Simulation summary

Compound  Space group  Case  Method  Mean strain normal to the load axis [%]
hexagonal diamond elemental silicon  P63/mmc, #194  +0.5% uniaxial deformation along [0001]  r²SCAN  -0.068